Calculations on a Ga atom (neighbours O at 1.80, 1.85 and 1.90 Å; H at 1.60 Å; nearest metal In at 2.95 Å; 1.6 Å from the defect) at an O vacancy holding one H (charge -1; as H on metal; the missing O was bonded to 2 In and 1 Ga; nearest metals Ga at 2.1 Å, Ga at 2.3 Å, In at 2.6 Å, In at 2.8 Å and In at 3.5 Å) in amorphous InGaZnO4 with r²SCAN (remark: not checked against measurements; a learned potential made the glass; it may ionize in a larger cell; metals trap two of the electrons, and in HSE06 such forms are almost never as stable as charge +1; without the cell's charged background, about 0.2 eV higher per unit of positive charge; with the core hole its sign may differ) yield an initial-state chemical shift of the Ga 1s binding energy from its mean in the defect-free film of 0.06 eV and a Ga 1s BE shift (initial state only, same atom, defective minus pristine) of 0.04 eV.